Simulation summary

α-KHF2 | DFT-HSE06 | calculated VBM–CBM gap 9.41 eV
Ba2BiNbO6 (R-3), -2% biaxial strain in the (0001) plane | r2SCAN+D3(BJ)-ATM | cell volume per atom 15.4 Å³/atom
rhombohedral LaAgGa2 (R-3m, rhombohedral) | DFT-PBEsol | wavenumber of the lowest-lying optical phonon at the Brillouin zone centre (negative if imaginary) 89.28 cm⁻¹
trigonal AlInWO6 (P312, trigonal), biaxial ε∥ = +1%, (10-10) plane | DFT-r2SCAN | wavenumber of the lowest-lying optical phonon at the Brillouin zone centre (negative if imaginary) 114.8 cm⁻¹ | average electronic part of the relative permittivity 5.275 | directionally averaged long-wavelength refractive index 2.297